According to r²SCAN, As1 La6 P3 Se2 (C2, monoclinic) (under biaxial strain of +2.4% in the (100) plane) has a longest distance from La to its first shell of neighbours of 3.168 Å and a strain normal to the (100) plane of -2.160 %.
According to r²SCAN, Cr2 Mn1 (Cmcm, orthorhombic) (under biaxial strain of -0.8% in the (010) plane) has a longest distance from Mn to its first shell of neighbours of 2.798 Å and a strain normal to the (010) plane of 0.684 %.
According to GGA-PBEsol, Cl6 Mg1 Sn1 (R-3, rhombohedral) has an elastic Debye temperature of 278.8 K.
At the PET-MAD-S 1.6 (machine-learned potential) level, Be2 Se1 Te3 Zn2 (C2, monoclinic) shows a bulk modulus of 54 GPa.